gas-phase dissociative ionization e⁻ + MeNH2 → CH3 + NH2⁺ + 2 e⁻, parent molecule: methylamine by PBE0-D3(BJ)//ωB97X-D3(BJ) -> Eth (thermochemical, 0 K) 14.59 eV
the gas-phase dissociative electron attachment e⁻ + Ti(C5Me5)(OMe)2 → Ti(C5Me5)(OMe) + OCH3⁻ by PBE0-D3(BJ)//ωB97X-D3(BJ) (remark: not checked against measurements) -> Eth (thermochemical, 0 K) 2.95 eV
gas-phase dissociative electron attachment e⁻ + Cu(acac)(NCMe) → Cu(NCMe)⁻ (as loosely held pieces) + acac, NCMe: acetonitrile, acac: acetylacetonato by ωB97M-V//ωB97X-D3(BJ) (remark: not checked against measurements) -> Eth (thermochemical, 0 K) 2.96 eV
gas-phase dissociative electron attachment e⁻ + InEt2(hmds) → InEt(hmds)⁻ + C2H5, hmds: bis(trimethylsilyl)amido by PBE0-D3(BJ)//ωB97X-D3(BJ) (remark: not checked against measurements) -> Eth (thermochemical, 0 K) 0.57 eV
dissociative electron capture by gaseous WO2H2 to give W(O)H2⁻ and atomic oxygen by B2GP-PLYP-D3(BJ)//ωB97X-D3(BJ) (remark: not checked against measurements; a ground state's spin is unsure) -> Eth (thermochemical, 0 K) 6.41 eV
gas-phase dissociative electron attachment e⁻ + YCl3(OMe2) → YCl2(OMe2)⁻ (as loosely held pieces) + Cl by B2GP-PLYP-D3(BJ)//ωB97X-D3(BJ) (remark: not checked against measurements) -> Eth (thermochemical, 0 K) 5.09 eV
dissociative electron capture by gaseous MoH(CO)5 to give Mo(CO)5⁻ and atomic hydrogen by ωB97M-V//ωB97X-D3(BJ) (remark: not checked against measurements; far from the other functionals) -> Eth (thermochemical, 0 K) -0.04 eV
gas-phase EI fragmentation pathway SiHF2Br + e⁻ → SiHF2 + Br⁺ + 2e⁻ by PBE0-D3(BJ)//ωB97X-D3(BJ) (remark: not checked against measurements) -> Eth (thermochemical, 0 K) 15.89 eV